Simulation summary

AlNaSe2 [I4/mcm] by hybrid DFT (HSE06) → calculated energy gap 3.3 eV
NiRaO3 [P6_3/mmc] by r2SCAN+U → calculated energy gap 1.9 eV
Al3CuPN5 [P2_1] by DD-r2SCANH with spin-orbit coupling → calculated energy gap 4.5 eV
Al7CsSb4As2Te2 [I-4m2] by hybrid DFT (HSE06) → calculated energy gap 1.6 eV
InCdAsS [R3m] by G0W0 with spin-orbit coupling → calculated energy gap 0.9 eV
GeSi4C5 [I-4] by DD-r2SCANH with spin-orbit coupling → calculated energy gap 2.6 eV
CuK3GeSi3 [Pmn2_1] by hybrid DFT (HSE06) → calculated energy gap 1.6 eV
Mo5WSm6O18 [P2_1] by r2SCAN+U (remark: 4f levels left out) → calculated energy gap 2.5 eV
CaGa2Se2S2 [Cccm] by r2SCANh → calculated energy gap 3.1 eV
BiMgZnO6As [P2_1/m] by DD-r2SCANH with spin-orbit coupling → calculated energy gap 5.3 eV
Os2WC2 [P6_3/mmc] by DFT (r2SCAN) → calculated energy gap 0.0 eV
Sc2Se3 [Fddd] by DFT (r2SCAN) → calculated energy gap 1.0 eV; vs experiment: band gap 2.13 eV
MoSeCl [P-1] by hybrid DFT (HSE06) → calculated energy gap 1.4 eV
AlIn3N4 [Pmn2_1] by DFT (r2SCAN) → calculated energy gap 1.0 eV
Al11Rb3O18 [C2/m] by r2SCAN+rVV10 → calculated energy gap 3.9 eV
TlErZnS3 [Cmcm] by r2SCAN+rVV10 (remark: 4f levels left out) → calculated energy gap 2.6 eV